Calculated properties

r2SCAN run on Mo3 Ta1 [P4/nmm], Zr incorporated on the Ta sublattice, 1 of 8 replaced finished: unit-cell edge length a = 3.182 Å, cell length c = 12.84 Å, average bond length at the dopant site (8 nearest neighbors) = 2.822 Å, per-atom volume change ΔV/V0 = 0.562 %
r2SCAN run on Cs2AgCuBrCl5 [Fmm2] finished: R(589 nm) = 12.09 %, refractive index at a wavelength of 589 nm = 1.215, Im(ñ) at 589 nm = 0.789, refractive index at a wavelength of 193 nm = 1.978, Im(ñ) at 193 nm = 0.308
HSE06 run on As2 In4 N1 P1 [P-42m] finished: DOS near EF (about ±0.4 eV) = 0.086 states/eV per atom
PBEsol run on Bi2 Ga1 Y6 [P-62m], neutral Y-site vacancy (12-fold site), 27-atom cell, chemical potentials of the pure elements finished: formation energy E_f = 1.65 eV
HISS run on Pd2 Y3 [P4/mbm] finished: DOS near EF (about ±0.2 eV) = 0.579 states/eV per atom
r2SCAN+rVV10 run on As1 Mn1 Ni14 [P4/mmm], neutral Ni-site vacancy (site 5 of 5), 32 atoms/cell finished: DOS near EF (about ±0.4 eV) = 0.962 states/eV per atom, electron spin polarization in an energy window around EF = -63.24 %, net spin magnetic moment per cell = 24.46 Bohr magnetons, highest spin moment of any atom = 3.718 Bohr magnetons
WC run on HoAuPb [F-43m] finished: DOS near EF (about ±0.2 eV) = 6.166 states/eV per atom, average Fermi velocity = 0.351 10⁵ m/s, electron spin polarization in an energy window around EF = -95.30 %, highest spin moment of any atom = 3.599 Bohr magnetons
PBEsol+SOC run on Cr2 Mg1 Te4 [I41/amd] finished: highest spin moment of any atom = 3.021 Bohr magnetons, largest orbital moment magnitude on any atom = 0.024 Bohr magnetons
vdW-DF3-opt1 run on Ni3Ti-type TiPt3 finished: DOS near EF (about ±0.4 eV) = 0.567 states/eV per atom
r2SCAN run on Co1 Ge1 Pt1 [P3m1] (remark: doubtful: it relaxed to a cell whose proportions differ from the given one's by over 8%) finished: B0 = 151 GPa
DD-RSH-CAM run on wurtz-kesterite Ag2ZnSiS4, Sb incorporated on the Si sublattice, 1 of 4 replaced finished: calculated occupied-unoccupied gap = 1.159 eV, net spin magnetic moment per cell = 1 Bohr magnetons, highest spin moment of any atom = 0.211 Bohr magnetons
PET-OMat-S+D3(BJ) (machine-learned potential) run on C7 Si4 Ti3 [R3m] finished: E_form = -0.13 eV per atom
r2SCAN run on Sb2 Sr2 Zn1(100) surface [Cmc21], slab thickness = 9.2 Å finished: ionisation energy = 3.81 eV
HSE06 run on Ag2 Ca4 Sr1(001) surface [P21/m], slab thickness = 8.2 Å finished: work function φ = 2.63 eV
r2SCAN run on BaSr2Ga2Si2 [Immm], (010) surface, 12.1 Å film finished: average nearest-neighbor distance ⟨dNN⟩ = 2.847 Å, distance between the top and bottom atomic planes of the slab = 10.02 Å, minimum nearest-neighbour distance = 2.455 Å
r2SCAN+rVV10 run on Co1 P1 S1 [Pmn21] finished: calculated Eg (direct) = 1.099 eV
r2SCAN run on Au3 O2 Rb5(100) surface [Pbam], slab thickness = 7.3 Å finished: electron affinity = 1.61 eV
HSE06 run on In2 S2 Se1, neutral Se-site vacancy in a sheet, 35 atoms/cell finished: work function φ = 5.07 eV
optPBE-vdW run on MgSnO2 [Ama2] finished: calculated widest band gap in the vicinity of the Fermi level = 2.265 eV, calculated occupied-unoccupied gap = 2.265 eV
r2SCAN0 run on CuN3C3H4Cl [P-1], neutral Cu interstitial, 24-atom cell finished: calculated occupied-unoccupied gap = 2.296 eV, net spin magnetic moment per cell = 1 Bohr magnetons, highest spin moment of any atom = 0.291 Bohr magnetons
r2SCAN run on Ba3P2S8 [P-3m1] finished: median optical transition energy = 6.992 eV
r2SCAN+D3(BJ)-ATM run on Cd3 Te7 Zn4 [P1], In incorporated on the Cd sublattice (site 2 of 3), 1 of 6 replaced finished: calculated widest band gap in the vicinity of the Fermi level = 1.135 eV, calculated occupied-unoccupied gap = 0.000 eV
r2SCAN run on C5 Mo1 Ti4 [R-3m], N incorporated on the C sublattice (site 1 of 3), 1 of 20 replaced finished: unit-cell edge length a = 3.053 Å, cell length c = 37.59 Å, average bond length at the dopant site (6 nearest neighbors) = 2.157 Å, per-atom volume change ΔV/V0 = -0.354 %
PBEsol run on Fe1 Ge1 Sc1 [I4/mmm] finished: unit-cell edge length a = 3.877 Å, cell length c = 12.49 Å, ρ = 6.138 g/cm^3, average nearest-neighbor distance ⟨dNN⟩ = 2.506 Å, minimum nearest-neighbour distance = 2.426 Å